{"compound": "ZnV4", "space_group": "I4/mmm, No. 139", "method": "r2SCAN", "volumetric mass density [g cm⁻³]": 6.47, "decomposition energy (negative if stable) [meV per atom]": 14, "electronic density of states at the Fermi level N(EF) [per eV per atom]": 0.99}
{"compound": "4H-RuBaO3", "space_group": "P63/mmc, No. 194", "method": "r2SCAN", "volumetric mass density [g cm⁻³]": 6.96, "decomposition energy (negative if stable) [meV per atom]": -29, "cohesive energy Ec [eV/atom]": 5.40, "electronic density of states at the Fermi level N(EF) [per eV per atom]": 0.33}
{"compound": "ZnIn2SnO6", "space_group": "R3", "method": "r2SCAN", "volumetric mass density [g cm⁻³]": 7.03, "decomposition energy (negative if stable) [meV per atom]": 41, "cohesive energy Ec [eV/atom]": 4.43}
{"compound": "Zr2BS MAX phase", "method": "r2SCAN", "volumetric mass density [g cm⁻³]": 5.65, "decomposition energy (negative if stable) [meV per atom]": -51, "cohesive energy Ec [eV/atom]": 6.50, "electronic density of states at the Fermi level N(EF) [per eV per atom]": 0.39}
{"compound": "SrB2S4", "space_group": "R-3, No. 148", "method": "r2SCAN", "volumetric mass density [g cm⁻³]": 2.49, "decomposition energy (negative if stable) [meV per atom]": 13, "cohesive energy Ec [eV/atom]": 4.80}
{"compound": "Lu6Mn23", "space_group": "Fm-3m", "method": "r2SCAN", "volumetric mass density [g cm⁻³]": 7.80, "decomposition energy (negative if stable) [meV per atom]": -38, "cohesive energy Ec [eV/atom]": 3.57, "electronic density of states at the Fermi level N(EF) [per eV per atom]": 0.47}
{"compound": "SnZnTi6", "space_group": "Pm-3, No. 200", "method": "r2SCAN", "volumetric mass density [g cm⁻³]": 5.73, "decomposition energy (negative if stable) [meV per atom]": 35, "cohesive energy Ec [eV/atom]": 4.31, "electronic density of states at the Fermi level N(EF) [per eV per atom]": 1.06}
{"compound": "Ca6Zn2N", "space_group": "Fm-3m", "method": "r2SCAN", "volumetric mass density [g cm⁻³]": 2.61, "decomposition energy (negative if stable) [meV per atom]": 33, "cohesive energy Ec [eV/atom]": 2.63, "electronic density of states at the Fermi level N(EF) [per eV per atom]": 0.60}